Simulation summary

Compound & System & Theory & Remark & Result \\
\hline
bare Cu(111) surface & ordered monolayer of the alkyne C10H18 (R-C≡CH → RCC* + ½ H2, R = octyl) & BEEF-vdW on rev-vdW-DF2 geometries & not checked against measurements; a small difference, which magnifies errors & reaction energy per added molecule (on going from 3.64 to 4.55 per nm², negative if favourable) -0.6 eV; reaction energy per added molecule (on going from 4.55 to 5.21 per nm², negative if favourable) 0.0 eV \\
clean Ru(0001) surface & inhibitor layer of chlorotrimethylsilane (bound by SiMe3Cl → SiC3H8Cl* + ½ H2), 1.57 nm² periodic slab model & optB88-vdW//r2SCAN+rVV10 & r2SCAN+rVV10 missed its lab check on layers' densities and losses & reaction energy per added molecule (from 0 to 0.6 per nm²) -0.62 eV \\
amorphous Al$_2$O$_3$ surface bearing 7.2 OH groups per nm² & inhibitor layer of butylamine (bound by BuNH2 + OH* → C4H10N* + H2O), 1.11 nm² periodic slab model & rev-vdW-DF2//r2SCAN+rVV10 & r2SCAN+rVV10 missed its lab check on layers' densities and losses; one patch of a glass that a learned potential made; some protons have moved; the full layer is unfavourable at 200 °C and 100 Pa; the slab has a lower form & reaction energy per added molecule (from 2.7 to 3.6 per nm²) 0.27 eV; reaction energy per added molecule (from 3.6 to 4.5 per nm²) 0.53 eV \\
clean W(110) surface & inhibitor layer of diethyl sulfide (bound by Et2S → C2H5S* + C2H5*), 1.48 nm² periodic slab model & RPBE//r2SCAN+rVV10 & r2SCAN+rVV10 missed its lab check on layers' densities and losses & reaction energy per added molecule (from 0 to 0.7 per nm²) -1.78 eV; reaction energy per added molecule (from 0.7 to 1.3 per nm²) -1.75 eV; reaction energy per added molecule (from 1.3 to 2 per nm²) -1.34 eV; reaction energy per added molecule (from 2 to 2.7 per nm²) -0.69 eV; reaction energy per added molecule (from 2.7 to 3.4 per nm²) 1.94 eV \\
pristine Cu$_2$O(111) & ordered monolayer of the thiol C12H10S (R-SH → RS* + H*, R = biphenyl-4-yl, H* on a surface anion) & optB88-vdW on rev-vdW-DF2 geometries & not checked against measurements; a non-stoichiometric surface may be more stable; a small difference, which magnifies errors; at one density or more, the molecules pull a cation off the surface, and may etch it; at one density or more, includes a rearrangement of the surface & reaction energy per added molecule (on going from 3.23 to 4.84 per nm², negative if favourable) -1.8 eV \\
bare anatase TiO2(101) & ordered monolayer of the carboxylic acid C19H38O2 (R-COOH → RCOO* + H*, R = octadecyl, H* on a surface anion) & r2SCAN+rVV10 on rev-vdW-DF2 geometries & not checked against measurements; a small difference, which magnifies errors & reaction energy per added molecule (on going from 2.58 to 3.45 per nm², negative if favourable) -2.9 eV; reaction energy per added molecule (on going from 3.45 to 5.17 per nm², negative if favourable) -2.6 eV \\
amorphous HfO2 with 6.7 OH per nm² & inhibitor layer of trimethoxy(phenyl)silane (bound by SiPh(OMe)3 + H* → SiC8H11O2* + CH4O), 1.19 nm² cell & r2SCAN+rVV10 & this method missed its lab check on layers' densities and losses; one patch of a glass that a learned potential made; sensitive to the site & reaction energy per added molecule (from 0 to 0.8 per nm²) -1.24 eV; reaction energy per added molecule (from 0.8 to 1.7 per nm²) -0.98 eV; reaction energy per added molecule (from 1.7 to 2.5 per nm²) -0.55 eV; reaction energy per added molecule (from 2.5 to 3.3 per nm²) 0.72 eV \\
bare TiN(100) & ordered monolayer of the alkyne C14H26 (R-C≡CH → RCC* + ½ H2, R = dodecyl) & r2SCAN+rVV10 on rev-vdW-DF2 geometries & not checked against measurements; a small difference, which magnifies errors & reaction energy per added molecule (on going from 3.20 to 3.74 per nm², negative if favourable) -1.0 eV; reaction energy per added molecule (on going from 3.74 to 4.48 per nm², negative if favourable) -1.5 eV \\
methylated amorphous SiO2 (a model of SiOCH), with 2.8 Si-CH3 and 1.4 OH per nm² & inhibitor layer of phenol (bound by phenol → C6H5O* + H*, opening a bond of the surface), 1.45 nm² cell & HSE06-D3(BJ)//r2SCAN+rVV10 & r2SCAN+rVV10 missed its lab check on layers' densities and losses; one patch of a glass that a learned potential made; the slab may have a lower form; this layer may not form & reaction energy per added molecule (from 0 to 0.7 per nm²) -1.00 eV; reaction energy per added molecule (from 0.7 to 1.4 per nm²) -0.77 eV; reaction energy per added molecule (from 1.4 to 2.1 per nm²) -1.12 eV; reaction energy per added molecule (from 2.1 to 2.8 per nm²) -0.49 eV; reaction energy per added molecule (from 2.8 to 3.4 per nm²) -0.85 eV \\
clean Mo(110) surface & inhibitor layer of acetone (bound by acetone → C3H5O* + ½ H2), 1.54 nm² periodic slab model & rev-vdW-DF2//r2SCAN+rVV10 & r2SCAN+rVV10 missed its lab check on layers' densities and losses & reaction energy per added molecule (from 0 to 0.7 per nm²) -1.96 eV; reaction energy per added molecule (from 0.7 to 1.3 per nm²) -1.93 eV; reaction energy per added molecule (from 1.3 to 2 per nm²) -1.93 eV; reaction energy per added molecule (from 2 to 2.6 per nm²) -1.94 eV; reaction energy per added molecule (from 2.6 to 3.3 per nm²) -1.60 eV; reaction energy per added molecule (from 3.3 to 3.9 per nm²) -1.39 eV \\